DFT results

r2SCAN+U run on CuCd(SeO3)2 (P21/c) finished: electrons per atom (filled shells, Cu 3d) = 9.2, band centre from the valence band top (filled shells, Cu 3d) = -3.19 eV, electrons per atom (filled shells, Cd 4d) = 9.9, band centre from the valence band top (filled shells, Cd 4d) = -6.48 eV, electrons per atom (filled shells, Se 4p) = 2.1, band centre from the valence band top (filled shells, Se 4p) = -4.78 eV
r2SCAN+U run on PuP4O12 (C2/m) finished: electrons per atom (filled shells, O 2p) = 5.0, band centre from the valence band top (filled shells, O 2p) = -3.01 eV
r²SCAN run on Er3Ga5O12 garnet finished: electrons per atom (filled shells, Er 5d) = 1.1, band centre from the valence band top (filled shells, Er 5d) = -2.43 eV, electrons per atom (filled shells, Ga 4s) = 0.5, band centre from the valence band top (filled shells, Ga 4s) = -5.10 eV, electrons per atom (filled shells, Ga 4p) = 0.8, band centre from the valence band top (filled shells, Ga 4p) = -3.01 eV
r2SCAN+rVV10 run on SrZn2Sb2 (P-3m1) finished: electrons per atom (filled shells, Zn 3d) = 10, band centre from the Fermi level (filled shells, Zn 3d) = -7.69 eV, electrons per atom (filled shells, Sb 5s) = 1.8, band centre from the Fermi level (filled shells, Sb 5s) = -9.66 eV, electrons per atom (filled shells, Sb 5p) = 4.7, band centre from the Fermi level (filled shells, Sb 5p) = -2.70 eV
r²SCAN run on Rb3Cr(O2)4 (I-42m) finished: electrons per atom (filled shells, Rb 4p) = 6.0, band centre from the valence band top (filled shells, Rb 4p) = -9.97 eV, electrons per atom (filled shells, Cr 3d) = 3.9, band centre from the valence band top (filled shells, Cr 3d) = -3.14 eV, electrons per atom (filled shells, O 2p) = 4.4, band centre from the valence band top (filled shells, O 2p) = -3.80 eV
r2SCAN+U run on MnWF6 (R-3) finished: electrons per atom (filled shells, Mn 3d) = 5.1, band centre from the valence band top (filled shells, Mn 3d) = -2.19 eV, electrons per atom (filled shells, W 5d) = 3.3, band centre from the valence band top (filled shells, W 5d) = -3.89 eV, electrons per atom (filled shells, F 2p) = 5.6, band centre from the valence band top (filled shells, F 2p) = -5.14 eV
r2SCAN+rVV10 run on PdRhTe4 (P2/m) finished: electrons per atom (filled shells, Pd 4d) = 9.1, band centre from the Fermi level (filled shells, Pd 4d) = -3.71 eV, electrons per atom (filled shells, Rh 4d) = 8.3, band centre from the Fermi level (filled shells, Rh 4d) = -2.71 eV, electrons per atom (filled shells, Te 5s) = 1.8, band centre from the Fermi level (filled shells, Te 5s) = -11.56 eV
r²SCAN run on TiIr3Zn2 (Cmmm) finished: electrons per atom (filled shells, Ti 3d) = 2.8, band centre from the Fermi level (filled shells, Ti 3d) = -2.98 eV, electrons per atom (filled shells, Ir 5d) = 8.2, band centre from the Fermi level (filled shells, Ir 5d) = -2.88 eV, electrons per atom (filled shells, Zn 3d) = 10, band centre from the Fermi level (filled shells, Zn 3d) = -7.06 eV
r2SCAN+rVV10 run on ZrTeSe (P3m1) finished: electrons per atom (filled shells, Zr 4d) = 2.8, electrons per atom (filled shells, Te 5s) = 1.8, band centre from the Fermi level (filled shells, Te 5s) = -11.08 eV, electrons per atom (filled shells, Te 5p) = 4.4, band centre from the Fermi level (filled shells, Te 5p) = -2.58 eV, electrons per atom (filled shells, Se 4p) = 4.5
r²SCAN run on Ca4ScNb3N8 (R-3m) finished: electrons per atom (filled shells, Sc 3d) = 1.4, band centre from the Fermi level (filled shells, Sc 3d) = -3.88 eV, electrons per atom (filled shells, Nb 4d) = 3.1, band centre from the Fermi level (filled shells, Nb 4d) = -4.58 eV, electrons per atom (filled shells, N 2p) = 4.4, band centre from the Fermi level (filled shells, N 2p) = -3.97 eV
r²SCAN run on YCu2Au4Al (R-3m) finished: electrons per atom (filled shells, Al 3p) = 2.6, band centre from the Fermi level (filled shells, Al 3p) = -4.72 eV
r2SCAN+rVV10 run on BaZr3Se6 (P21/m) finished: electrons per atom (filled shells, Ba 5p) = 6.0, band centre from the Fermi level (filled shells, Ba 5p) = -14.12 eV, electrons per atom (filled shells, Zr 4d) = 2.8, electrons per atom (filled shells, Se 4p) = 4.7, band centre from the Fermi level (filled shells, Se 4p) = -3.72 eV
r2SCAN+U run on Ba2Ce2O5 (C2/m) finished: electrons per atom (filled shells, Ba 5p) = 5.8, band centre from the valence band top (filled shells, Ba 5p) = -13.63 eV, electrons per atom (filled shells, Ce 5d) = 1.2, band centre from the valence band top (filled shells, Ce 5d) = -4.45 eV, electrons per atom (filled shells, Ce 4f) = 1.2, band centre from the valence band top (filled shells, Ce 4f) = -0.43 eV
r²SCAN run on ordered CaGa1.5Al2.5 (Ibam) finished: electrons per atom (filled shells, Ga 4s) = 1.1, band centre from the Fermi level (filled shells, Ga 4s) = -7.09 eV, electrons per atom (filled shells, Ga 4p) = 2.6, band centre from the Fermi level (filled shells, Ga 4p) = -3.41 eV, electrons per atom (filled shells, Al 3p) = 2.3, band centre from the Fermi level (filled shells, Al 3p) = -3.78 eV
r2SCAN+rVV10 run on Hg3SnTe2F6 (C2/m) finished: electrons per atom (filled shells, Hg 5d) = 9.9, band centre from the valence band top (filled shells, Hg 5d) = -5.40 eV, electrons per atom (filled shells, Sn 5s) = 0.5, band centre from the valence band top (filled shells, Sn 5s) = -6.83 eV, electrons per atom (filled shells, Sn 5p) = 0.7, band centre from the valence band top (filled shells, Sn 5p) = -4.31 eV
r²SCAN run on Ca2MnIr4Ge3 (P-4m2) finished: electrons per atom (filled shells, Mn 3d) = 5.6, band centre from the Fermi level (filled shells, Mn 3d) = -2.99 eV, electrons per atom (filled shells, Ir 5d) = 8.3, band centre from the Fermi level (filled shells, Ir 5d) = -2.97 eV, electrons per atom (filled shells, Ge 4s) = 1.5, band centre from the Fermi level (filled shells, Ge 4s) = -9.63 eV